Computed values

ordered PbSnSe0.5Te1.5 (C2/m), (100) face, film 14.5 angstroms in thickness by WC → calculated smallest valence-to-conduction band gap at the same k-point 0.779 eV